Calculations on PbSi2Ge2O9 in Ama2 with r2SCAN (remark: doubtful: the cell and its end members may not have kept one structure) yield an enthalpy of mixing ΔH_mix from the P6̄c2 end members PbSi₄O₉ and PbGe₄O₉ of 27.63 meV/atom. Calculations on a nanosheet of InO₃Sb with PBEsol yield a VBM depth below vacuum of 5.51 eV. With MACE-MPA-0 (machine-learned potential), we obtain for neutral antisite Rh on the Mn sublattice in tetragonal MnRh₂Ti in P4/mmm (32-atom cell, μ_i = μ_i(pure element)) a ΔE_f of 0.87 eV. With r2SCAN, we obtain for tetragonal O₂Zr in P4₂/nmc a calculated widest DOS gap near the Fermi level E_F of 4.607 eV and a calculated E_LUMO − E_HOMO of 4.607 eV. When it is measured, the band gap is 5.8 eV (tetragonal).